Q: What does DFT-r2SCAN give for potassium on the thorium site in C15 Mg₂Th (1 in 8)?
A: The DOS near EF (about ±0.4 eV) is 0.910 states/eV per atom.

Q: What does MS0 give for Sr2Pd3InGe4 (C222)?
A: The DOS near EF (about ±0.4 eV) is 0.412 states/eV per atom.

Task: estimate the DFT-r2SCAN result for RbNaHgF6 (P312) (remark: doubtful: the average over energy may be far from the value at the Fermi level itself, and can even change the other way).
Answer: DOS near EF (about ±0.4 eV) 0.623 states/eV per atom

Task: estimate the DFT-HSE06 result for Bi substituting for Te (site 1 of 3) in a sheet of V2Te3 (8.33% Bi).
Answer: DOS near EF (about ±0.4 eV) 0.255 states/eV per atom

Q: What does r²SCAN+rVV10 give for cubic Ba1 Li3 O12 Ta4 (Im3̄) (remark: doubtful: the average over energy may be far from the value at the Fermi level itself, and can even change the other way)?
A: The DOS near EF (about ±0.4 eV) is 0.139 states/eV per atom.

Task: estimate the r²SCAN+SOC result for LaIrZn (Pnma).
Answer: DOS near EF (about ±0.4 eV) 0.503 states/eV per atom

Task: estimate the HSE12s result for neutral antisite zinc on the silver sublattice (site 1 of 5) in tetragonal Ag12 Ga1 Zn3 (P4/mmm) (32-atom cell).
Answer: DOS near EF (about ±0.4 eV) 0.268 states/eV per atom

Task: estimate the DFT (LDA) result for neutral oxygen in an interstitial position in rhombohedral Al1 As1 Ga6 Sb6 (R3m) (42-atom cell).
Answer: DOS near EF (about ±0.4 eV) 0.137 states/eV per atom

Q: What does DFT-HSE06 give for the neutral tantalum vacancy in cubic Co4 Ir1 Ta1 (F4̄3m) (24-atom cell) (remark: doubtful: the run may have ended in a false, metastable or unconverged electronic or spin state)?
A: The DOS near EF (about ±0.4 eV) is 0.430 states/eV per atom, the spin polarization near EF is -32.41 % and the net μ_spin per cell is 33.92 μ_B.

Q: What does DFT-r2SCAN give for orthorhombic C1 Sb2 Y4 (Fmmm)?
A: The DOS near EF (about ±0.4 eV) is 0.691 states/eV per atom.

Task: estimate the DFT-PBEsol result for In substituting for Ag in Au3Ag2Bi3 (P63/mcm) (1 in 8).
Answer: DOS near EF (about ±0.4 eV) 0.370 states/eV per atom

Q: What does DFT-PBEsol give for Hf2ZrCu5 (I4/mmm)?
A: The DOS near EF (about ±0.4 eV) is 0.590 states/eV per atom and the mixing energy relative to Zr₃Cu₅ and Hf₃Cu₅ in the P4/mmm structure is -1.785 meV/atom.